Simulation summary

HfTiZr2O8 in P1
functional: GW (G0W0@PBE)
theoretical band gap: 4.9 eV